DFT results

[GGA-PBEsol] LiSr2NTe (P4/mmm, No. 123): K0 = 50 GPa